First-principles data

LAK on r²SCAN+rVV10 geometries gives 2H-WSe2 (P63/mmc) with F on 1% of the Se sites (3.2×10²⁰ cm⁻³) (bulk layered crystal, periodic array of neutral dopants, at the undoped r2SCAN+rVV10 lattice, site symmetry m, no spin-orbit coupling) (remark: not checked against measurements; another form is close in energy, and other methods may prefer it) an energy of the electron valley a fraction 0.25 from K toward H, referenced to the CBM, undoped host of 0.261 eV, a change on doping in the energy of the conduction valley at 0.25 of the way from K to H relative to the band edge of -0.018 eV, a depth of the K valence valley below the VBM, undoped host of 0.222 eV and a change on doping in the depth of the valence valley at K below the valence band edge of 0.002 eV.